Calculated properties

With a collision-limit estimate on r²SCAN-D4//PBE0-D3(BJ), we obtain for the gas-phase reaction TeHMe → TeMe + H (remark: not checked against measurements; spin-orbit coupling is treated only roughly) a common logarithm of an upper bound on the high-pressure-limit rate constant in s⁻¹ at 200 °C of -13.0, a common logarithm of an upper bound on the high-pressure-limit rate constant in s⁻¹ at 300 °C of -8.0 and a common logarithm of an upper bound on the high-pressure-limit rate constant in s⁻¹ at 400 °C of -4.4.